DFT results

Calculations on tetragonal intermetallic PdIn4(001) (P4/nbm, No. 125) (thickness t = 17.4 Å) with EV93 yield a work function of 3.18 eV. With vdW-DF3-opt2, we obtain for orthorhombic intermetallic Pd5Ag(010) (Cmmm, No. 65) (thickness t = 17.6 Å) a work function of 5.48 eV.